one Re atom on free-standing monolayer h-BN with a single N vacancy by r2SCAN+rVV10 (remark: not checked against measurements; leaving the opening costs more) => barrier to pass through the sheet from where it lands (from above) 3.73 eV, barrier to pass through the sheet from where it lands (from below) 3.73 eV
one K atom on free-standing monolayer 1H-WS2 with one S vacancy in the upper face by rev-vdW-DF2 on r2SCAN+rVV10 geometries (remark: not checked against measurements) => barrier to pass through the sheet from where it lands (from above) 10.85 eV, barrier to pass through the sheet from where it lands (from below) 10.48 eV
single Mo atom on freestanding pristine monolayer 1T-ZrS2 by r2SCAN+rVV10 (remark: not checked against measurements) => barrier to pass through the sheet from where it lands 2.63 eV
isolated Li atom on substrate-free 1H-WSe2 single layer with a same-side Se vacancy pair on nearest-neighbour sites of the upper face by rev-vdW-DF2 on r2SCAN+rVV10 geometries (remark: not checked against measurements) => barrier to pass through the sheet from where it lands (from above) 3.80 eV, barrier to pass through the sheet from where it lands (from below) 3.40 eV
one Cr atom on free-standing monolayer 1H-WSe2 with O in place of one Se of the upper face by r2SCAN+rVV10 (remark: not checked against measurements; assumes that the spin changes freely) => barrier to pass through the sheet from where it lands (from above) 2.43 eV, barrier to pass through the sheet from where it lands (from below) 2.21 eV
single Mn atom on free-standing pristine h-BN monolayer by RPBE on r2SCAN+rVV10 geometries (remark: not checked against measurements; assumes that the spin changes freely) => barrier to pass through the sheet from where it lands 5.92 eV
single iridium adatom on a suspended pristine graphene membrane by RPBE on r2SCAN+rVV10 geometries (remark: not checked against measurements) => barrier to pass through the sheet from where it lands 6.48 eV
one Ru atom on free-standing single-layer h-BN with one missing B atom, under 6% biaxial tensile strain by rev-vdW-DF2 on r2SCAN+rVV10 geometries (remark: not checked against measurements; leaving the opening costs more) => barrier to pass through the sheet from where it lands 0.59 eV